Zr3Sn [Pm-3m, No. 221]; r2SCAN; mean density of states in a window of roughly ±0.2 eV centred on E_F 1.079 states/eV per atom; ⟨v_F⟩ 3.083 10⁵ m/s
ZrNiSi [P4/nmm, No. 129]; r2SCAN; mean density of states in a window of roughly ±0.2 eV centred on E_F 0.548 states/eV per atom; direction-averaged ω_p 3.104 eV; basal-plane Drude plasma energy ħω_p 3.411 eV; c-axis unscreened plasma energy 2.371 eV; ρ × λ (directional average) 17.35 10⁻¹⁶ Ω m²; resistivity–mean free path product in the basal plane 13.72 10⁻¹⁶ Ω m²
PtTe5 [Cmmm, No. 65], at 3 GPa; r2SCAN+rVV10 (remark: without LO-TO splitting); highest-frequency Γ mode without LO–TO splitting 166 1/cm
Sr2ZnAsSb [P2_1/m, No. 11]; HSE06; theoretical energy band gap 1.0 eV
Zn2Ge2P3Sb [C2, No. 5], -1.2% uniaxial strain along [010]; PBEsol; theoretical minimum vertical band gap 0.628 eV
CuIn5 [P4/mmm]; HSE06; ΔH_f 0.0 eV/atom
LiIrTe2 [P-3m1, No. 164], +4.5% shear strain between [11-20] and [1-100]; BEEF-vdW; strain energy 6.707 meV atom⁻¹; τ_shear 2.138 GPa
NbNi2Ga [P4/mmm]; LDA; mean density of states in a window of roughly ±0.2 eV centred on E_F 0.644 states/eV per atom; ⟨v_F⟩ 4.778 10⁵ m/s
Rb2Zn2OSe2 [C2/m, No. 12], +2% uniaxial strain along [100], other dimensions held; DD-r2SCANH; theoretical energy band gap 3.8 eV
Li5InO4 [C2/m, No. 12]; WC; cell volume per atom 11 Å^3/atom
CaAl2Ge2O8 [P-3]; HSE06; theoretical minimum vertical band gap 5.795 eV
Hf5W [P4/mmm, No. 123]; PET-OMat-S (machine-learned potential); Voigt–Reuss–Hill shear modulus 29.52 GPa; Hill Young's modulus E_H 80.45 GPa; elastic constant C11 150.7 GPa; elastic constant C12 72.93 GPa; elastic constant C13 81.69 GPa; elastic constant C33 112.9 GPa
ordered AlP0.25As0.75 [P-4m2, No. 115]; r2SCAN; harmonic mean of the directional hole effective masses 0.290 m_e
Ba2Zn [I4/mcm, No. 140]; r2SCAN (remark: without LO-TO splitting); highest-frequency Γ mode without LO–TO splitting 97 1/cm
PbGe2Si3N8 [R-3m, No. 166]; LDA; elastic constant C13 80.67 GPa; elastic constant C33 520.2 GPa; elastic constant C44 171.3 GPa; Voigt-Reuss-Hill Poisson ratio ν_VRH 0.190; v_L (polycrystal) 8.448 km s⁻¹; polycrystalline transverse sound velocity 5.227 km s⁻¹
Ba2Mg4P2SbAs [I4mm, No. 107]; PBEsol; lowest zone-center optical phonon frequency (negative if imaginary) 60.71 1/cm
Ba2AgCu [R3m, No. 160], -1% biaxial strain in the (11-20) plane; LDA; cell volume per atom 33 Å^3/atom
ZrFe4Au [F-43m, No. 216], -0.5% biaxial strain in the (001) plane; HISS; magnetic moment per atom 1.8 μB per atom
ordered Hf0.25Ti0.75N [Pmmm, No. 47]; PBEsol; room-temperature resistivity 20 μΩ cm
ordered CdS0.5Se0.5 [I4_1/amd, No. 141], +1.5% biaxial strain in the (001) plane; LDA; mean density of states in a window of roughly ±0.2 eV centred on E_F 0.249 states/eV per atom; strain energy 3.871 meV atom⁻¹; mean biaxial stress (tension positive) 2.152 GPa
AgBiSCl2 [Cmcm]; PET-OMAD-S (machine-learned potential); Voigt–Reuss–Hill shear modulus 17.42 GPa; Hill Young's modulus E_H 46.40 GPa; Voigt-Reuss-Hill Poisson ratio ν_VRH 0.331; v_L (polycrystal) 3.394 km s⁻¹; polycrystalline transverse sound velocity 1.704 km s⁻¹; Θ_D (elastic) 199.4 K
La2GaSe [R-3m]; MACE-MPA-0 (machine-learned potential); elastic constant C44 39.74 GPa; Voigt-Reuss-Hill Poisson ratio ν_VRH 0.323; v_L (polycrystal) 3.764 km s⁻¹; polycrystalline transverse sound velocity 1.924 km s⁻¹; Θ_D (elastic) 206.8 K
GaS [Pnnm, No. 58], +2% uniaxial strain along [100]; RS-DDH; theoretical energy band gap 2.7 eV [lab value: unstrained GaS (β): band gap 2.5 eV (indirect)]
YBiO2I2 [P4mm, No. 99]; LDA; ΔH_f -2.3 eV/atom
Sc4SiGeS2 [I-4m2, No. 119], on the lattice of Y4SiGeS2; PBEsol; mean density of states in a window of roughly ±0.2 eV centred on E_F 0.210 states/eV per atom
LuAlSn [P-6m2, No. 187]; r2SCAN; mean density of states in a window of roughly ±0.2 eV centred on E_F 0.522 states/eV per atom
CaMg5P4 [P-3m1, No. 164], +1.6% biaxial strain in the (0001) plane; SevenNet-l3i5+D3(BJ) (machine-learned potential); cell volume per atom 20 Å^3/atom
Rb3K3Hg3TeSe2 [Imm2]; r2SCAN; orientationally averaged electronic relative permittivity ε_r,∞ 5.614; static refractive index n(0) averaged over directions 2.369
MgZnSn2As4 [I-4, No. 82]; HSE06; electron band mass 0.06 m_e
AgCu5 [P4/mmm, No. 123]; HSE06; mean density of states in a window of roughly ±0.2 eV centred on E_F 0.235 states/eV per atom
Ba3MoO6 [C2/m, No. 12], +2% biaxial strain in the (010) plane, other dimensions held; r2SCAN+D3(BJ); static k value 42
zinc blende BP, -1.6% uniaxial strain along [001]; HSE06; calculated density 3.028 g/cm3; mean nearest-neighbour distance 1.952 angstrom; min. P–1NN distance 1.952 angstrom; longest P bond length in the first coordination shell 1.952 angstrom; mean lateral strain ε_lat 0.298 % [lab value: unstrained BP (F-43m): density 2.89 g/cm³]